DFT results

We ran r²SCAN on an O atom (bonded to 2 In, 1 Ga and 1 Zn; to 2 In and 1 Ga without the defect; 2.66 Å from the defect) at interstitial H (charge -1; as H on metal; nearest metals Zn at 1.7 Å, Ga at 1.9 Å, Zn at 2.4 Å, Ga at 2.5 Å and In at 3.4 Å) in amorphous InGaZnO_x (In/Ga/Zn molar ratio 1/2/1) (remark: such values missed their lab check; a learned potential made the glass; usually not the lowest form at this charge) and found that its ¹⁷O NMR quadrupolar coupling parameter C_Q is 4.31 MHz and its quadrupolar asymmetry is 0.55.